homoepitaxial Ru adatom at the A step of Ru(0001) (square microfacet, Al in every third edge site) / DFT (PBEsol) (remark: the added element's arrangement is assumed) / energy at the lower step edge relative to the terrace -1.237 eV
a single Cu adatom at a close-packed step, with Sb in every second site of its edge, of Cu(100) / DFT (PBEsol) (remark: the adatom is metastable, as it's lower once it enters or rearranges the surface; the added element's arrangement is assumed) / energy at the lower step edge relative to the terrace -0.304 eV
Cu monomer at a close-packed step on Ir(100) / r2SCAN+rVV10 / energy at the lower step edge relative to the terrace -0.261 eV
Rh monomer at a close-packed step on W(110) / r2SCAN+rVV10 (remark: the slab's magnetism may be an artefact) / energy at the lower step edge relative to the terrace -0.134 eV